DFT results

When Fe2PtAu (P4/mmm) is calculated with DFT (r2SCAN), the mean Bader basin volume (Fe) is 10.7 Å³, the mean Bader basin volume (Pt) is 17.9 Å³ and the mean Bader basin volume (Au) is 18.5 Å³.
When Nb2Se3 (P21/m) is calculated with DFT (r2SCAN), the mean Bader basin volume (Nb) is 14.4 Å³ and the mean Bader basin volume (Se) is 24.8 Å³.
We ran r2SCAN+rVV10 on Cu2ZnGeTe3S (Cm) and found that its mean Bader basin volume (Cu) is 15.8 Å³, its mean Bader basin volume (Zn) is 16.1 Å³, its mean Bader basin volume (Ge) is 19.1 Å³, its mean Bader basin volume (Te) is 34.6 Å³ and its mean Bader basin volume (S) is 24.7 Å³.
We ran DFT (r2SCAN) on LiRhO2 (Fd-3m) and found that its mean Bader basin volume (Li) is 3.1 Å³, its mean Bader basin volume (Rh) is 11.5 Å³ and its mean Bader basin volume (O) is 11.7 Å³.
We ran DFT (r2SCAN) on Ag4AuSn (Amm2) and found that its mean Bader basin volume (Ag) is 17.5 Å³, its mean Bader basin volume (Au) is 20.2 Å³ and its mean Bader basin volume (Sn) is 20.6 Å³.
When BaRhS2 (Cmcm) is calculated with r2SCAN+rVV10, the mean Bader basin volume (Ba) is 26.0 Å³, the mean Bader basin volume (Rh) is 20.1 Å³ and the mean Bader basin volume (S) is 25.8 Å³.
When YAu5Al2 (Immm) is calculated with DFT (r2SCAN), the mean Bader basin volume (Y) is 16.1 Å³, the mean Bader basin volume (Au) is 24.5 Å³ and the mean Bader basin volume (Al) is 7.2 Å³.
When CsRbCdGe (Amm2) is calculated with DFT (r2SCAN), the mean Bader basin volume (Cs) is 42.2 Å³, the mean Bader basin volume (Rb) is 33.5 Å³, the mean Bader basin volume (Cd) is 37.0 Å³ and the mean Bader basin volume (Ge) is 45.9 Å³.
We ran r2SCAN+rVV10 on AgHg2InSe4 (I-42m) and found that its mean Bader basin volume (Ag) is 23.9 Å³, its mean Bader basin volume (Hg) is 27.1 Å³, its mean Bader basin volume (In) is 21.5 Å³ and its mean Bader basin volume (Se) is 31.7 Å³.
When NH4OCN (P4/nmm) is calculated with r2SCAN+rVV10, the mean Bader basin volume (C) is 6.8 Å³, the mean Bader basin volume (H) is 2.5 Å³, the mean Bader basin volume (O) is 17.8 Å³ and the mean Bader basin volume (N) is 16.4 Å³.
We ran DFT (r2SCAN) on La2MnPd4As3 (P-4m2) and found that its mean Bader basin volume (La) is 21.7 Å³, its mean Bader basin volume (Mn) is 13.8 Å³, its mean Bader basin volume (Pd) is 19.6 Å³ and its mean Bader basin volume (As) is 20.1 Å³.
When SrAu4Ga2Sn (R-3m) is calculated with DFT (r2SCAN), the mean Bader basin volume (Sr) is 19.4 Å³, the mean Bader basin volume (Au) is 25.5 Å³, the mean Bader basin volume (Ga) is 15.8 Å³ and the mean Bader basin volume (Sn) is 20.3 Å³.
When Cs2ReO3Cl3 (Pnma) is calculated with r2SCAN+rVV10, the mean Bader basin volume (Cs) is 35.5 Å³, the mean Bader basin volume (Re) is 10.3 Å³, the mean Bader basin volume (O) is 16.8 Å³ and the mean Bader basin volume (Cl) is 30.8 Å³.
When C8H12N2O8Zn (P21/c) is calculated with r2SCAN+rVV10, the mean Bader basin volume (N) is 12.7 Å³, the mean Bader basin volume (H) is 2.9 Å³, the mean Bader basin volume (Zn) is 8.9 Å³, the mean Bader basin volume (C) is 8.7 Å³ and the mean Bader basin volume (O) is 17.5 Å³.
We ran DFT (r2SCAN) on Ti4NbRu (C2/m) and found that its mean Bader basin volume (Ti) is 12.5 Å³, its mean Bader basin volume (Nb) is 22.0 Å³ and its mean Bader basin volume (Ru) is 25.7 Å³.
When Rb3CdH5 (I4/mcm) is calculated with DFT (r2SCAN), the mean Bader basin volume (Rb) is 29.8 Å³, the mean Bader basin volume (Cd) is 25.2 Å³ and the mean Bader basin volume (H) is 15.5 Å³.
When Sc4IrPt2 (R-3m) is calculated with DFT (r2SCAN), the mean Bader basin volume (Sc) is 11.1 Å³, the mean Bader basin volume (Ir) is 24.8 Å³ and the mean Bader basin volume (Pt) is 32.6 Å³.
When LaNi4P2 (P42/mnm) is calculated with DFT (r2SCAN), the mean Bader basin volume (La) is 18.1 Å³, the mean Bader basin volume (Ni) is 11.6 Å³ and the mean Bader basin volume (P) is 15.6 Å³.
When Cs2MnPo2 (Ibam) is calculated with r2SCAN+rVV10, the mean Bader basin volume (Cs) is 43.3 Å³, the mean Bader basin volume (Mn) is 17.4 Å³ and the mean Bader basin volume (Po) is 60.2 Å³.
When Ba6IrPd2Au (R3) is calculated with DFT (r2SCAN), the mean Bader basin volume (Ba) is 36.8 Å³, the mean Bader basin volume (Ir) is 44.3 Å³, the mean Bader basin volume (Pd) is 44.2 Å³ and the mean Bader basin volume (Au) is 47.4 Å³.
We ran DFT (r2SCAN) on EuCdSn (P63mc) and found that its mean Bader basin volume (Eu) is 22.0 Å³, its mean Bader basin volume (Cd) is 26.0 Å³ and its mean Bader basin volume (Sn) is 34.9 Å³.
We ran DFT (r2SCAN) on CaSc3Ru2 (P4/mmm) and found that its mean Bader basin volume (Ca) is 19.5 Å³, its mean Bader basin volume (Sc) is 14.6 Å³ and its mean Bader basin volume (Ru) is 28.5 Å³.
When V12Al3Sb (Pmmm) is calculated with DFT (r2SCAN), the mean Bader basin volume (V) is 13.2 Å³, the mean Bader basin volume (Al) is 14.7 Å³ and the mean Bader basin volume (Sb) is 22.8 Å³.
We ran DFT (r2SCAN) on Mg6NiBi2 (P-62m) and found that its mean Bader basin volume (Mg) is 8.1 Å³, its mean Bader basin volume (Ni) is 50.6 Å³ and its mean Bader basin volume (Bi) is 51.4 Å³.
We ran r2SCAN+rVV10 on BaSc2As2 (I4/mmm) and found that its mean Bader basin volume (Ba) is 29.7 Å³, its mean Bader basin volume (Sc) is 13.4 Å³ and its mean Bader basin volume (As) is 38.4 Å³.
We ran r2SCAN+rVV10 on Ca4BiI5 (C2/m) and found that its mean Bader basin volume (Ca) is 15.1 Å³, its mean Bader basin volume (Bi) is 53.1 Å³ and its mean Bader basin volume (I) is 53.2 Å³.
We ran DFT (r2SCAN) on Th2NpN5 (C2/c) and found that its mean Bader basin volume (Th) is 19.0 Å³, its mean Bader basin volume (Np) is 14.6 Å³ and its mean Bader basin volume (N) is 14.2 Å³.
When Y3Ag2Sn4 (C2/m) is calculated with DFT (r2SCAN), the mean Bader basin volume (Y) is 17.8 Å³, the mean Bader basin volume (Ag) is 21.9 Å³ and the mean Bader basin volume (Sn) is 31.7 Å³.
We ran r2SCAN+rVV10 on C10H5BrO3 (P-1) and found that its mean Bader basin volume (C) is 9.1 Å³, its mean Bader basin volume (H) is 5.8 Å³, its mean Bader basin volume (O) is 16.4 Å³ and its mean Bader basin volume (Br) is 33.7 Å³.
When Mg3(AsO4)2 (Cmce) is calculated with DFT (r2SCAN), the mean Bader basin volume (Mg) is 4.6 Å³, the mean Bader basin volume (As) is 7.3 Å³ and the mean Bader basin volume (O) is 13.9 Å³.
When CaNiPaS4 (P21/m) is calculated with DFT (r2SCAN), the mean Bader basin volume (Ca) is 13.5 Å³, the mean Bader basin volume (Ni) is 11.5 Å³, the mean Bader basin volume (Pa) is 18.5 Å³ and the mean Bader basin volume (S) is 23.8 Å³.
We ran DFT (r2SCAN) on CoPdAs6 (C2/m) and found that its mean Bader basin volume (Co) is 11.7 Å³, its mean Bader basin volume (Pd) is 17.5 Å³ and its mean Bader basin volume (As) is 20.0 Å³.